{"formula": "SrTa2Nb2O6", "sg": "P4/mmm", "case": "neutral O vacancy (V_{O}) (2-fold site), 33-atom cell", "xc": "r2SCAN", "mean outward NN displacement Δr around the defect [Å]": -0.067, "maximum change in position of a host atom [Å]": 0.084}